Calculated properties

According to r²SCAN, ordered In<sub>0.25</sub>Al<sub>0.75</sub>As [No. 215] has an electrons per atom (filled shells, As 4p) of 3.9 and a band centre from the valence band top (filled shells, As 4p) of -2.51 eV.

According to r2SCAN+rVV10 shifted to the HSE06 gap, KBa4Sb3O [I4/mcm] has a refractive index at long wavelengths of 2.67, an electronic permittivity of 7.14, a refractive index at 589 nm of 3.21, a birefringence at long wavelengths of 0.077, a birefringence at 589 nm of 0.155 and an onset of direct absorption at 1 per μm of 2.00 eV.

At the r²SCAN level, C2 Sc3 Zn1 [No. 194] shows an absorption of a small sphere in water (400 to 700 nm) of 23 μm²/μm³ and an absorption of a small sphere in water (700 to 1350 nm) of 5.1 μm²/μm³.

According to r²SCAN, Cs2NpF8 [I4/mmm] has a site moments (Np) of 0.94 μB.

At the r2SCAN+rVV10 level, Fr2TlAuCl6 [Fm-3m] shows an interband ε2 (0.5 eV) of 8.1, an interband ε2 (0.75 eV) of 8.7, an interband ε2 (1 eV) of 9.3, an interband ε2 (1.25 eV) of 8.0, an interband ε2 (1.5 eV) of 6.0 and an interband ε2 (2 eV) of 3.7.

At the r²SCAN level, Ti3 Zn1 [No. 223] shows a volume of 16 Å³/atom.

At the r²SCAN level, ordered Hf<sub>1.5</sub>Zr<sub>2.5</sub>N [No. 72] shows a states at the Fermi level per eV per atom of its element (Hf 5d) of 0.74, a states at the Fermi level per eV per atom of its element (Zr 4d) of 0.98 and a states at the Fermi level per eV per atom of its element (N 2p) of 0.10.

At the r²SCAN level, 119Sn Mössbauer spectroscopy of As1 Au2 Ba2 Sn1 [No. 187] shows an isomer shift against CaSnO3 or SnO2 (Sn) of 1.89 mm/s, a quadrupole splitting (Sn) of 0.75 mm/s, a field gradient Vzz (Sn) of -9.07 ×10²¹ V/m² and a field gradient's asymmetry (Sn) of 0.00.

In experiments on In2O3 (Ia-3), the electron mass is 0.3 m_e (crystalline). In experiments on In2O3 (cubic, Ia-3), the electron mass is 0.3 m_e. At the r²SCAN level, corundum-type diindium trioxide shows an electron mass (in the ab plane) of 0.20 m_e and an electron mass (along c) of 0.20 m_e.

At the r²SCAN level, Ta2RuAu [I4/mmm] shows a mean Bader basin volume (Ta) of 14.1 Å³, a mean Bader basin volume (Ru) of 17.5 Å³ and a mean Bader basin volume (Au) of 19.5 Å³.

At the r2SCAN+rVV10 level, CeBrCl3 [C2/m] shows a distance to the next valence band of 0.18 eV.

At the r²SCAN level, Ag1 Pt3 Si4 Y2 [No. 115] (remark: metallic, and in good metals electrons carry most of the heat) shows a bulk over shear modulus of 2.68, a longitudinal sound speed of 4.96 km/s, a transverse sound speed of 2.47 km/s, a mean sound speed of 2.78 km/s, a Debye temperature of 319 K and a minimum lattice thermal conductivity of 0.82 W/(m K).

At the r2SCAN+U shifted to the HSE06 gap level, Ca2 Cl2 Ni1 O10 Te4 [No. 2] shows an onset of direct absorption at 1 per μm of 4.58 eV, a calculated onset above band gap of 0.17 eV, an onset of direct absorption at 10 per μm of 5.10 eV, a direct absorption at 589 nm of 0.00 per μm and an efficiency of an ideal solar cell 0.5 μm thick by direct absorption of 0.0 %.

According to r²SCAN, Al1 N2 Sc4 Sn1 [No. 187] has a plasma frequency of 3.89 eV, a rms Fermi velocity of 4.72 ×10⁵ m/s, a resistivity times mean free path of 16.2 ×10⁻¹⁶ Ω m², a lowest plasma frequency of 1.62 eV, a highest plasma frequency of 4.62 eV and a resistivity times mean free path along best axis of 11.7 ×10⁻¹⁶ Ω m².

According to r2SCAN+rVV10, Cs2Ga6Ge3Te14 [P-3m1] has an electron density of states mass of 0.34 m_e, an effective density of conduction states at 300 K of 5.1e+18 per cm³, a distance to the next conduction band of 0.03 eV, a hole mass of 0.99 m_e, a hole density of states mass of 1.5 m_e and an effective density of valence states at 300 K of 4.4e+19 per cm³.

At the r2SCAN+rVV10 level, S1 Te1 [No. 19] shows an electron effective mass of 0.73 m_e.

According to r²SCAN, Ir2 Sc3 Zn3 [No. 189] has a states at the Fermi level of 0.78 per eV per atom.

At the r²SCAN level, Fe1 Sc1 Zr2 [No. 44] shows a field gradient Vzz (Sc) of 3.53 ×10²¹ V/m², a field gradient's asymmetry (Sc) of 0.19, a quadrupole coupling size (Sc) of 18.8 MHz, a highest NQR line (Sc) of 4.01 MHz, a field gradient Vzz (Fe) of 2.06 ×10²¹ V/m² and a field gradient's asymmetry (Fe) of 0.69.

At the r2SCAN+rVV10 level, Br6 Fr2 Li1 Tl1 [No. 225] shows a field gradient Vzz (Fr) of 0.00 ×10²¹ V/m², a field gradient Vzz (Li) of 0.00 ×10²¹ V/m², a field gradient Vzz (Tl) of 0.00 ×10²¹ V/m², a field gradient Vzz (Br) of 31.7 ×10²¹ V/m², a field gradient's asymmetry (Br) of 0.00 and a quadrupole coupling size (Br) of 237 MHz.

According to r²SCAN, RbC8 [Fddd] has a reflectance (450 nm) of 3 %, a reflectance (550 nm) of 42 %, a reflectance (633 nm) of 55 % and a reflectance (650 nm) of 56 %.

At the r2SCAN+rVV10 shifted to the HSE06 gap level, ordered Cs<sub>0.5</sub>K<sub>0.5</sub>Po [No. 187] shows a refractive index at long wavelengths of 2.26, an electronic permittivity of 5.09, a refractive index at 589 nm of 2.58, a birefringence at long wavelengths of 0.763, a birefringence at 589 nm of 1.416 and an onset of direct absorption at 1 per μm of 1.77 eV.

According to r²SCAN, Be1 F5 K3 [No. 140] has a bulk modulus of 36 GPa.

At the r2SCAN+rVV10 level, Ba1 Br1 O4 Os1 [No. 12] shows a nearest neighbours (Os–O) of 1.72 Å, a nearest neighbours (Ba–O) of 2.64 Å and a nearest neighbours (Os–Br) of 3.07 Å.

According to r²SCAN, Ba2 Mn1 S6 Ta1 [No. 225] has a field gradient Vzz (Ba) of 0.02 ×10²¹ V/m², a field gradient Vzz (S) of 6.41 ×10²¹ V/m², a field gradient's asymmetry (S) of 0.00, a quadrupole coupling size (S) of 10.8 MHz and a highest NQR line (S) of 5.38 MHz.

At the r²SCAN level, P6 Rh7 Sc4 [No. 229] shows a permittivity at 633 nm (ε1) of 6.8 and a permittivity at 633 nm (ε2) of 15.

At the r²SCAN level, Y13Ru2 [P-1] shows a states at the Fermi level per eV per atom of its element (Y 4d) of 0.86 and a states at the Fermi level per eV per atom of its element (Ru 4d) of 0.20.

According to r²SCAN, Er2Mo2C3 [C2/m] has a resistivity times mean free path along worst axis of 44.9 ×10⁻¹⁶ Ω m².

At the r2SCAN+rVV10 level, PtO2(O2) [C2/m] shows a bulk modulus of 46 GPa.

According to r2SCAN+rVV10, Ba2 Bi1 In1 O1 [No. 11] has an elastic constant (C44) of 29.9 GPa, an elastic constant (C55) of 10.9 GPa, an elastic constant (C66) of 21.4 GPa, an elastic constant (C15) of 2.9 GPa, an elastic constant (C25) of -1.0 GPa and an elastic constant (C35) of 4.3 GPa.

According to r²SCAN, Ni1 Si1 Te1 [No. 29] has an elastic constant (C44) of 48.3 GPa, an elastic constant (C55) of 63.1 GPa and an elastic constant (C66) of 43.7 GPa.

At the r2SCAN+rVV10 level, C<sub>13</sub>H<sub>11</sub>ClN<sub>2</sub>OPt [No. 2] shows a mean Bader charge (N) of -1.25 e, a mean Bader charge (H) of 0.07 e, a mean Bader charge (Pt) of 0.83 e, a mean Bader charge (C) of 0.20 e, a mean Bader charge (O) of -1.12 e and a mean Bader charge (Cl) of -0.57 e.

At the r²SCAN level, F12 Sr1 Tl4 Zn3 [No. 229] shows a mean Bader basin volume (Tl) of 26.3 Å³, a mean Bader basin volume (Sr) of 15.1 Å³, a mean Bader basin volume (Zn) of 8.7 Å³ and a mean Bader basin volume (F) of 13.6 Å³.